Compound, System, Functional, Remark, Result
"MoO₂Cl₂ on mono-Cl-terminated Si(100)-(2×1), both dimer atoms carrying one Cl each", "coverage 0.85 per nm², reacted: MoO2Cl3 (with Cl from the surface, on Si)", RPBE-D3//r2SCAN+rVV10, not checked against measurements; other products may be lower, reactive adsorption energy from the gas (negative if exothermic) -0.05 eV
(0001)-oriented β-Si₃N₄ with surface concentrations of 6.0 × 10¹⁴ NH₂/cm² and 6.0 × 10¹⁴ NH/cm², "N atom (in C2H10HfN3; bonded to 2 H and Hf; one of 2 alike) of the adsorbed product of the step N-Hf(NH2)(NMe2)2* + NH3 → N-Hf(NH2)2(NMe2)* + HNMe2 (earlier: Hf(NMe2)4 binds at N-H and loses NMe2 as HNMe2, then NH3 replaces the grafted group's NMe2 with NH2, releasing HNMe2), adsorbate coverage of 0.67 per nm²", r2SCAN ΔSCF on r2SCAN+rVV10 geometries, not checked against measurements; the product may have lower forms, core-level N 1s binding-energy shift (relative to N bonded to 3 H in gaseous NH3) -4.52 eV; initial-state part of the N 1s shift (relative to N bonded to 3 H in gaseous NH3) -1.97 eV; final-state (screening) part of the N 1s shift (relative to N bonded to 3 H in gaseous NH3) -2.55 eV
adsorbed Al(CH₃)₂F on Mo(110), -, RPBE//rev-vdW-DF2, "the same calculation in rev-vdW-DF2 missed its lab check; a pose with a barely broken bond is lower; some starts fell apart, so it may be short-lived", "adsorption energy (negative if bound) -0.82 eV; formation energy (against Al(s), CH4(g), HF(g) and H2(g)) -0.78 eV"
InGaZnO₄ (amorphous), "O atom (bonded to 1 In, 1 Ga and 2 Zn; 2.97 Å from the defect) at an O vacancy (charge 0; the missing O was bonded to 1 In and 2 Zn; nearest metals Zn at 1.9 Å, In at 1.9 Å, Zn at 2.3 Å, Ga at 2.8 Å and Ga at 3.0 Å)", DFT (r2SCAN), not checked against measurements; a learned potential made the glass; with the core hole its sign may differ, initial-state O 1s binding-energy shift (relative to its element's mean in the defect-free film) 0.35 eV; initial-state O 1s binding-energy shift (relative to the same atom without the defect) 0.13 eV